Computed values

Calculations on barium hafnium oxide (Ba₅Hf₄O₁₃) (I4/mmm) with MACE-MPA-0 (machine-learned potential) yield a bulk elastic modulus of 140 GPa. With PBEsol, we obtain for VSnS₃Se (Ima2) a bulk elastic modulus of 37 GPa.